[r²SCAN+U] Cu2Mg5NiO8 (space group P4/mmm): shear modulus = 109 GPa, Young's modulus = 272 GPa
[r²SCAN+rVV10] Ti2Sn3TaSe3S3 (space group P63): shear modulus = 23 GPa, Young's modulus = 61 GPa
[r²SCAN] Fe2Ni13Te (space group P4/mmm): calculated band gap = 0.0 eV
[HSE06] CaBeSi2S6 (space group P1): calculated band gap = 3.8 eV
[HSE06] Ba12Sr5RhU6O36 (space group P-1): formation energy = -3.1 eV/atom
[HSE06] CrTa5S4 (space group Aem2): calculated band gap = 0.0 eV
[r²SCAN+U+rVV10] VF4 (space group P21/c): barrier to sliding = 10.27 meV/Å², barrier to sliding, at the harder gap if there are two = 10.27 meV/Å²
[r²SCAN+rVV10] ordered Mg0.5Zn0.5O (space group Pna21): density-of-states mass of the electrons = 0.31 mₑ, density-of-states mass of the holes = 5.20 mₑ, electrons' least distance to the next band, among the states near their edge = 3.90 eV, electron mass in the lightest direction = 0.31 mₑ, electron mass in the heaviest direction = 0.32 mₑ, distance from the electrons' edge to the other spin's = 0.00 eV